First-principles data

Within r2SCAN+U, Ba1 Mn2 O6 Pr1 (P4/mmm) is found to have a 450 nm reflectance of 8 %, a 550 nm reflectance of 15 %, a 633 nm reflectance of 21 % and a 650 nm reflectance of 21 %.
Within DFT (r2SCAN), ordered ScIn₀.₈Ga₀.₂ (P4/mmm) is found to have a ΔHf of -0.57 eV per atom.
Within DFT (r2SCAN), Ag5BiO4 (P21/c) is found to have an oxygen 2p occupation number per atom of 5.0 and a centre of gravity of the occupied O 2p states with respect to the top of the valence band of -3.49 eV.
B4 Mg1 V1 (P6/mmm) was studied in DFT (r2SCAN), where its bulk elastic modulus equals 194 GPa.